r2SCAN gives Ga7Mn5Sc in No. 44 (remark: metallic, and in good metals electrons carry most of the heat) a K/G of 1.65, a longitudinal sound velocity of 4.60 km/s, a transverse acoustic velocity of 2.66 km/s, a mean sound velocity vm of 2.95 km/s, a Debye temperature θD of 354 K and a minimum lattice thermal conductivity κ_min of 0.89 W/(m K). r2SCAN predicts that AlCuTb in No. 189 (remark: metallic, and in good metals electrons carry most of the heat) has a K/G of 2.06, a longitudinal sound velocity of 4.47 km/s, a transverse acoustic velocity of 2.43 km/s, a mean sound velocity vm of 2.71 km/s, a Debye temperature θD of 302 K and a minimum lattice thermal conductivity κ_min of 0.73 W/(m K).